First-principles data

Task: estimate the r2SCAN+rVV10 result for Ga₃Mo(NO₂)₄(NO₃)₁₆ [No. 1].
Answer: volume 12 Å³/atom

Q: What does the study of a defect (r2SCAN, against HSE06's band edges) give for a Bi substitutional on Pt in zirconium platinum antimonide Zr₃Pt₃Sb₄ [No. 220]?
A: The defect's formation energy in mid-gap, under the growth that favours it is 4.16 eV.

Q: What does r²SCAN give for alpha-WC (without spin polarization)?
A: The density is 15.61 g/cm³, the cohesive energy is 7.97 eV/atom and the states at Fermi level is 0.136 per eV per atom.
When WC (P-6m2) is measured, the density is 15.8 g/cm³ (ceramic, sintered) and the cohesive energy is 376 kcal/mol.

Q: What does r²SCAN give for Zr₅Ge₂Te₂ [No. 64]?
A: The density is 7.38 g/cm³, the energy above competing phases is 31 meV/atom, the cohesive energy is 5.46 eV/atom and the states at Fermi level is 0.39 per eV per atom.

Q: What does HSE06 give for ordered Sc₃.₅In₁.₅N [No. 65]?
A: The computed band gap is 0.0 eV.

Q: What does r²SCAN give for CePd₃In₂ intermetallic [No. 62]?
A: The largest atomic moment is 0.94 μB and the size of the spin polarisation at Fermi level is 0.00 %.

Task: estimate the r²SCAN result for TaWB2 [Amm2].
Answer: density 14.91 g/cm³, energy above competing phases -7 meV/atom, cohesive energy 7.72 eV/atom and states at Fermi level 0.33 per eV per atom

Task: estimate the BEEF-vdW, on RPBE's structures result for the (014) face of ordered TiGe₀.₇₅Si₀.₂₅ [No. 11].
Answer: adsorption energy of O by BEEF-vdW -1.52 eV

Task: estimate the r²SCAN result for Nd₅AsSe₅ [No. 12] (remark: 4f moments left out).
Answer: net moment 0.0 μB/atom

Q: What does r²SCAN give for the europium hydride EuH₂ [No. 62]?
A: The largest atomic moment is 6.58 μB, the magnetisation is 2.05 T and the lead of parallel spins over the best other order is 17 meV per magnetic atom.

Q: What does HSE06+D3 give for ScSbS3 [P21/m]?
A: The computed band gap is 1.1 eV.

Task: estimate the r²SCAN result for the (010) surface of K3Au4 [Cmcm].
Answer: work function 1.7 eV

Q: What does r²SCAN give for Th₂Pd₂In intermetallic [No. 127]?
A: The density is 10.94 g/cm³, the energy above competing phases is -52 meV/atom, the cohesive energy is 5.34 eV/atom and the states at Fermi level is 0.70 per eV per atom.

Q: What does G0W0 with the Bethe-Salpeter equation (from r2SCAN) give for Ba₃Si₆O₁₂N₂ [No. 147]?
A: The energy of the lowest direct exciton by G0W0 and the Bethe-Salpeter equation is 7.10 eV and the computed binding energy of the exciton that the optical gap counts is 0.73 eV.

Q: What does rev-vdW-DF2 give for the (0001) face of 1T-RhTe₂?
A: The surface energy is 0.4 J/m2.

Q: What does r²SCAN give for La₂Pd₂Pb intermetallic [No. 127]?
A: The bulk modulus is 76 GPa.

Task: estimate the r²SCAN result for Nb6AlSb [Pm-3] (remark: the magnetic order is undecided).
Answer: largest atomic moment 0.11 μB, magnetisation 0.10 T, size of the spin polarisation at Fermi level 16 % and lead of parallel spins over the best other order 3 meV per magnetic atom

Task: estimate the r²SCAN result for the (213̄0) face of tantalum cobalt silicide Ta₂Co₃Si [No. 194].
Answer: surface energy 3.0 J/m2

Q: What does r²SCAN give for LaYBi intermetallic [No. 139]?
A: The surface energy of the lowest termination of the easiest face is 0.65 J/m².

Task: estimate the r²SCAN result for the (110) face of YMn₁₅Ni₁₆ intermetallic [No. 225].
Answer: surface energy 1.8 J/m2

Task: estimate the r2SCAN+rVV10 result for Ag₁₆Sn₇MoTe₁₆Se₈ [No. 6] (remark: the magnetic order is undecided).
Answer: largest atomic moment 1.26 μB, magnetisation 0.00 T and lead of parallel spins over the best other order -1 meV per magnetic atom

Task: estimate the r²SCAN result for Ti8Si8C [Pm] (no spin).
Answer: energy of formation -0.6 eV/atom

Q: What does HSE06 give for Ba2SiS4 [P21/m]?
A: The computed least direct gap is 4.16 eV and the computed band gap with spin-orbit coupling is 4.12 eV.

Q: What does r²SCAN give for SrNiIr [Imma]?
A: The volume is 18 Å³/atom.